Computed values

Formula, Space group, Case, experimental value, Theory, Remark, Result
Cu3Ba2S5, Cmmm, "(001) biaxial strain, ε = +1%", -, GGA-PBEsol, -, lowest zone-centre optic mode frequency (negative when imaginary) 35.46 cm⁻¹
Ag2ZnSn, I-4m2, -, -, r²SCAN+D3(BJ), doubtful: it includes the strain energy of another functional's geometry, heat of formation 0.10 eV/atom
ordered Mg0.5Cd0.5O, R-3m, "(0001) biaxial strain, ε = +2.4%", -, r²SCAN, -, "strain energy E_s 10.75 meV per atom; average in-plane normal stress (+ tensile, − compressive) 6.417 GPa"
VGe2, I4/mmm, -, -, GGA-PBEsol, -, heat of formation -0.23 eV/atom
CuBaGe3, I4mm, -, -, GGA-PBEsol, -, volumetric mass density 6.798 g/cm³; average nearest-neighbor distance 2.670 Å; a-axis length 4.502 Å; unit-cell edge length c 10.09 Å; mean Ba-site bond distance (CN = 18) 3.447 Å
ordered Hf0.5Ti0.5Si, Amm2, -, -, PBEsol+DMFT, -, largest long-lived d-shell local moment in the paramagnetic state 0.078 Bohr magnetons; largest instantaneous d-shell magnetic moment 1.625 Bohr magnetons; quasiparticle mass enhancement factor m*/m_b 1.096
pyrite-type SiN2, -, -, -, HSE, -, calculated band gap 6.73 eV
BaN2, C2/c, -, "formation enthalpy -172 kJ/mol, or -0.594 eV/atom", PET-MAD-S 1.6 (machine-learned potential), -, heat of formation -0.72 eV/atom
MgCd2Zn3Te6, P3m1, -, -, MACE-MPA-0 (machine-learned potential), -, bulk modulus K 39 GPa
ZnNiRhCa2, Imm2, at a pressure of 6 GPa, -, r²SCAN, -, D(E) averaged from about 0.2 eV below to about 0.2 eV above E_F 0.393 states/eV per atom
MgInAlO4, R3m, -, -, GW (G0W0@r²SCAN), -, "calculated direct gap E_g,dir 5.007 eV"
AgNi2Cr, P4/mmm, at a pressure of 2.5 GPa, -, HSE, -, lowest zone-centre optic mode frequency (negative when imaginary) 101.8 cm⁻¹